Formula; Space group; Case; Method; Mean NN distance [Å]; Slab thickness between the outermost nuclei [Å]; Shortest interatomic distance d_min [Å]
ordered In0.5Al0.5Se(010) surface; P-1; d_slab = 20.2 Å; PBEsol; 2.547; 18.55; 2.387